First-principles data

Cu2FeSiS4 (space group Pmn21), Ge dopant on a Si site, site fraction 1/4
functional: GGA-PBEsol
total spin moment ms of the cell: 16 Bohr magnetons
maximum atom-resolved spin moment: 3.018 Bohr magnetons

RaS2 (space group C2/c), (010) surface, 9.6 Å film
functional: GGA-PBEsol
IP: 4.3 eV

SbSe2 (space group C2/m), nanosheet, thickness of 4 layers
functional: HSE12s
calculated band gap Eg: 1.3 eV

Hf3Ni2Si4 (space group C2/m)
functional: GGA-PBEsol
softest optical mode frequency at q = 0 (negative if unstable): 92.59 cm^-1

Pd13Al9 (space group P-3m1), Co dopant on a Pd site (site 1 of 4), site fraction 1/26
functional: GGA-PBEsol
density of states within about 0.4 eV of the Fermi energy: 0.382 states/eV per atom
DOS spin polarization near EF: -18.53 %
total spin moment ms of the cell: 1.472 Bohr magnetons
maximum atom-resolved spin moment: 1.470 Bohr magnetons

Ag2BiO3 (space group Pnn2), Zn dopant on an Ag site (3-fold site), site fraction 1/8
functional: GGA-PBEsol
lattice constant a: 6.036 angstrom
b-axis length: 6.222 angstrom
unit-cell edge length c: 9.600 angstrom
⟨d⟩ from the doped site to its 3 NNs: 1.903 angstrom
lattice volume change on a per-atom basis: 0.031 %

La4GaSb (space group C2/c), neutral La-on-Sb antisite, 24-atom cell
functional: HSE06
density of states within about 0.4 eV of the Fermi energy: 0.862 states/eV per atom

Zr2Ti2C3N (space group R-3m)
functional: r²SCAN
V/N: 11 Å^3/atom

MnFeAl (space group P4/nmm)
functional: N12
magnetic moment per atom: 0.6 Bohr magnetons per atom

TiRuCoAl (space group F-43m), (110) slab, t_film = 10.4 Å
functional: MVS
workfunction: 4.4 eV

IrGa2 (space group P-62m)
functional: HSE06
density of states within about 0.4 eV of the Fermi energy: 0.215 states/eV per atom

Cu2TeCl6 (space group R-3), sheet, 1 layer
functional: HSE06+D3
cleaving energy: 0.2 J/m^2

WPt4 (space group I4/m)
functional: optB86b-vdW
remark: doubtful: it includes the strain energy of another functional's geometry
enthalpy of formation: -0.3 eV atom⁻¹

Nb8Ir (space group I4/mmm), (110) slab, t_film = 6.8 Å
functional: r²SCAN
calculated band gap Eg: 0.0 eV

ScHfP2 (space group I41/amd), (110) slab, t_film = 7.4 Å
functional: LDA
density of states within about 0.2 eV of the Fermi energy: 0.512 states/eV per atom

YMn2PN (space group Cmcm), (100) slab, t_film = 7.1 Å
functional: r²SCAN+rVV10
density of states within about 0.2 eV of the Fermi energy: 0.479 states/eV per atom
DOS spin polarization near EF: -8.88 %
maximum atom-resolved spin moment: 3.163 Bohr magnetons

BaB2VO6 (space group R-3), Ge dopant on a B site, site fraction 1/8
functional: HSE06
remark: doubtful
calculated maximum bandgap in the neighbourhood of the Fermi energy: 1.436 eV

Si4C (space group Imm2)
functional: LDA
density of states within about 0.4 eV of the Fermi energy: 0.080 states/eV per atom

Sc2Pd2Ag (space group P4/mbm)
functional: HSE06
density of states within about 0.4 eV of the Fermi energy: 0.576 states/eV per atom

AgAl (space group P63/m), (0001) slab, t_film = 9.4 Å
functional: SCAN+rVV10
remark: doubtful: it includes the strain energy of another functional's geometry
E_surf: 1.0 J/m^2

YCu4Zn2 (space group I4/mmm), (100) slab, t_film = 6.4 Å
functional: r²SCAN+SOC
remark: doubtful: it includes the strain energy of another functional's geometry
E_surf: 1.5 J/m^2

Sc4Te3SeCl4 (space group Fmm2)
functional: HSE06+D3
mixing energy relative to ScSeCl and ScTeCl in the Pmmn structure: 10.44 meV/atom

Fe2CoGe (space group F-43m), Ti dopant on a Ge site, site fraction 1/8
functional: MACE-MPA-0 (machine-learned potential)
substitution energy: -0.4 eV

L12 Pt3In, Zn dopant on a Pt site, site fraction 1/24
functional: r²SCAN
lattice constant a: 4.013 angstrom
⟨d⟩ from the doped site to its 12 NNs: 2.811 angstrom
lattice volume change on a per-atom basis: -0.131 %

Y8Sn5Bi (space group I-4), neutral Y-on-Sn antisite (site 2 of 2), supercell size: 28 atoms, reference: pure elements
functional: vdW-DF3-opt2
remark: doubtful: it includes the strain energy of another functional's geometry
E_f: 3.7 eV

MgCd5Te6 (space group R3), In dopant on a Cd site (site 1 of 3), site fraction 1/10
functional: HSE06
calculated maximum bandgap in the neighbourhood of the Fermi energy: 1.371 eV
calculated energy gap between occupied and unoccupied states: 0.000 eV

Au5Sn (space group R32), Y dopant on an Au site (next to 10 Au and 2 Sn), site fraction 1/20
functional: GGA-PBEsol
lattice constant a: 5.150 angstrom
unit-cell edge length c: 14.36 angstrom
⟨d⟩ from the doped site to its 12 NNs: 3.006 angstrom
lattice volume change on a per-atom basis: 2.331 %

CdCl2-type NiO2, nanosheet, thickness of 4 layers
functional: LAK
mh* (harmonic average over directions): 3.374 m_e

CdSnSe2 (space group P-1), neutral Sn vacancy (site 2 of 2), supercell size: 24 atoms, reference: pure elements
functional: GGA-PBEsol
E_f: 0.7 eV

K2NbCl6 (space group P4/mnc), neutral Nb vacancy, supercell size: 36 atoms, reference: pure elements
functional: r²SCAN
E_f: 5.7 eV

MgZnTe2 (space group Pmn21)
functional: PET-OMAD-S+D3(BJ) (machine-learned potential)
bulk modulus B: 45 GPa

InN, Rh dopant on an In site, site fraction 1/18
functional: HSE06
remark: doubtful: it includes the strain energy of another functional's geometry
substitution energy: 3.8 eV